Calculated properties

- HfSiC2 (R3m): WC (remark: doubtful) hole mass (harmonic mean over directions) 1.134 m_e
- α-tin monosulfide, +1% [001] uniaxial strain, lateral dimensions fixed: HSE computed smallest direct gap 1.464 eV [lab value: unstrained SnS (orthorhombic, Pnma): smallest direct gap = 1.3 eV (bulk)]
- Ge4S2SeTe (Pm, No. 6), -1% biaxial strain parallel to (001): rSCAN (remark: doubtful) mean electron effective mass 0.25 electron masses
- CaO6Ru2Zr (R32, No. 155): GGA-PBEsol formation energy -1.98 eV per atom